Computed values

According to ωB97M-V//ωB97X-D3(BJ), gaseous IrI (name: iridium monoiodide) (remark: a ground state's spin is unsure) has a change in the anion's energy on relaxing from the neutral's geometry of -0.05 eV. According to ωB97M-V//ωB97X-D3(BJ), gaseous CoH(CO) (name: carbonylhydridocobalt) (remark: spin-contaminated) has a change in the anion's energy on relaxing from the neutral's geometry of -0.24 eV. According to ωB97M-V//ωB97X-D3(BJ), gaseous Cu(acac)2 (name: bis(acetylacetonato)copper) has a change in the anion's energy on relaxing from the neutral's geometry of -0.85 eV. According to ωB97M-V//ωB97X-D3(BJ), gaseous IrMeCl2 (name: dichloro(methyl)iridium) has a change in the anion's energy on relaxing from the neutral's geometry of -0.21 eV. According to ωB97M-V//ωB97X-D3(BJ), gaseous CoMe2 (name: dimethylcobalt) has a change in the anion's energy on relaxing from the neutral's geometry of -0.33 eV. At the ωB97M-V//ωB97X-D3(BJ) level, gaseous PdO2 (name: palladium dioxide) (remark: a ground state's spin is unsure; spin-contaminated; not a one-electron transition, so may not be a spectrum's first strong band) shows a change in the anion's energy on relaxing from the neutral's geometry of 0.00 eV. At the ωB97M-V//ωB97X-D3(BJ) level, gaseous SeCl(OiPr) (name: chloro(isopropoxo)selenium) shows a change in the anion's energy on relaxing from the neutral's geometry of -1.59 eV. At the ωB97M-V//ωB97X-D3(BJ) level, gaseous O3 (name: ozone) (remark: spin-contaminated) shows a change in the anion's energy on relaxing from the neutral's geometry of -0.21 eV. According to ωB97M-V//ωB97X-D3(BJ), gaseous Mo(O2CH)2 (name: bis(formato)molybdenum) (remark: a ground state's spin is unsure) has a change in the anion's energy on relaxing from the neutral's geometry (the anion is rearranged) of -0.11 eV. At the ωB97M-V//ωB97X-D3(BJ) level, gaseous Nb(NtBu)H2 (name: (tert-butylimido)dihydridoniobium) shows a change in the anion's energy on relaxing from the neutral's geometry of -0.51 eV. According to ωB97M-V//ωB97X-D3(BJ), gaseous FeF2(CO) (name: carbonyldifluoroiron) (remark: spin-contaminated) has a change in the anion's energy on relaxing from the neutral's geometry of -0.79 eV. At the ωB97M-V//ωB97X-D3(BJ) level, gaseous Ir(OH) (name: hydroxoiridium) (remark: a ground state's spin is unsure; not a one-electron transition, so may not be a spectrum's first strong band) shows a change in the anion's energy on relaxing from the neutral's geometry of -0.08 eV. At the ωB97M-V//ωB97X-D3(BJ) level, gaseous GeO(OH) (name: hydroxooxogermanium) shows a change in the anion's energy on relaxing from the neutral's geometry of -0.23 eV. According to ωB97M-V//ωB97X-D3(BJ), gaseous WHF3 (name: trifluorohydridotungsten) (remark: a ground state's spin is unsure) has a change in the anion's energy on relaxing from the neutral's geometry of -1.32 eV. At the ωB97M-V//ωB97X-D3(BJ) level, gaseous RuH (name: ruthenium monohydride) (remark: spin-contaminated) shows a change in the anion's energy on relaxing from the neutral's geometry of 0.00 eV. At the ωB97M-V//ωB97X-D3(BJ) level, gaseous HfCpCl2 (name: dichloro(cyclopentadienyl)hafnium) (remark: a ground state's spin is unsure) shows a change in the anion's energy on relaxing from the neutral's geometry of -0.05 eV. According to ωB97M-V//ωB97X-D3(BJ), gaseous FeCl(CO)4 (name: tetracarbonylchloroiron) has a change in the anion's energy on relaxing from the neutral's geometry of -0.73 eV. At the ωB97M-V//ωB97X-D3(BJ) level, gaseous ZrCp(NMe2) (name: (cyclopentadienyl)(dimethylamido)zirconium) (remark: a ground state's spin is unsure) shows a change in the anion's energy on relaxing from the neutral's geometry of -0.08 eV. According to ωB97M-V//ωB97X-D3(BJ), gaseous CrBr2 (name: chromium dibromide) has a change in the anion's energy on relaxing from the neutral's geometry of -0.34 eV. According to ωB97M-V//ωB97X-D3(BJ), gaseous WCl2Br (name: bromodichlorotungsten) has a change in the anion's energy on relaxing from the neutral's geometry of -0.58 eV. At the ωB97M-V//ωB97X-D3(BJ) level, gaseous RuF6 (name: ruthenium hexafluoride) shows a change in the anion's energy on relaxing from the neutral's geometry of -0.33 eV. According to ωB97M-V//ωB97X-D3(BJ), gaseous FeBr(CO)4 (name: bromotetracarbonyliron) has a change in the anion's energy on relaxing from the neutral's geometry of -0.69 eV. At the ωB97M-V//ωB97X-D3(BJ) level, gaseous TiF2(NH2) (name: amidodifluorotitanium) (remark: a ground state's spin is unsure; spin-contaminated) shows a change in the anion's energy on relaxing from the neutral's geometry of -0.09 eV. At the ωB97M-V//ωB97X-D3(BJ) level, gaseous Mn(CO)3 (name: tricarbonylmanganese) (remark: a ground state's spin is unsure; spin-contaminated) shows a change in the anion's energy on relaxing from the neutral's geometry of -0.23 eV. At the ωB97M-V//ωB97X-D3(BJ) level, gaseous Ru(acac)(CO) (name: (acetylacetonato)(carbonyl)ruthenium) (remark: a ground state's spin is unsure; spin-contaminated) shows a change in the anion's energy on relaxing from the neutral's geometry of -0.19 eV. According to ωB97M-V//ωB97X-D3(BJ), gaseous WOCl (name: chlorooxotungsten) (remark: a ground state's spin is unsure) has a change in the anion's energy on relaxing from the neutral's geometry of -0.09 eV. At the ωB97M-V//ωB97X-D3(BJ) level, gaseous Ni(iPr-amd) (name: (N,N'-diisopropylacetamidinato)nickel) (remark: spin-contaminated; lacks the spin-orbit correction) shows a change in the anion's energy on relaxing from the neutral's geometry (the anion is rearranged) of -0.24 eV. According to ωB97M-V//ωB97X-D3(BJ), gaseous CuBr2 (name: copper dibromide) has a change in the anion's energy on relaxing from the neutral's geometry of -0.04 eV. According to ωB97M-V//ωB97X-D3(BJ), gaseous TaBr (name: tantalum monobromide) (remark: a ground state's spin is unsure; not a one-electron transition, so may not be a spectrum's first strong band) has a change in the anion's energy on relaxing from the neutral's geometry of -0.17 eV. According to ωB97M-V//ωB97X-D3(BJ), gaseous CoI(CO)2 (name: dicarbonyliodocobalt) (remark: spin-contaminated) has a change in the anion's energy on relaxing from the neutral's geometry of -0.33 eV. According to ωB97M-V//ωB97X-D3(BJ), gaseous Ru(OH) (name: hydroxoruthenium) (remark: a ground state's spin is unsure; not a one-electron transition, so may not be a spectrum's first strong band) has a change in the anion's energy on relaxing from the neutral's geometry of -0.10 eV. At the ωB97M-V//ωB97X-D3(BJ) level, gaseous WCl5(NHMe) (name: pentachloro(methylamido)tungsten) shows a change in the anion's energy on relaxing from the neutral's geometry of -0.27 eV.